Calculated properties

Ti2N (R-3m) was studied in GGA-PBE, where its N(E) within ~0.2 eV of EF equals 0.839 states/eV per atom and its mean Fermi speed equals 2.907 10⁵ m/s. Within GGA-PBEsol, TaP (P-6m2) (pressurized to 2.5 GPa) is found to have a N(E) within ~0.2 eV of EF of 0.145 states/eV per atom. Within GGA-PBE, MnCo (Pm-3m) is found to have a N(E) within ~0.2 eV of EF of 0.874 states/eV per atom, a mean Fermi speed of 3.266 10⁵ m/s, a spin polarization near EF of 82.98 %, a Voigt–Reuss–Hill shear modulus of 103.4 GPa, an E_VRH of 263.8 GPa and a second-order elastic constant C11 of 295.4 GPa. CdCO (I212121) ((001)-plane biaxial strain: +3%) was studied in GGA-PBEsol (remark: doubtful), where its N(E) within ~0.2 eV of EF equals 0.072 states/eV per atom.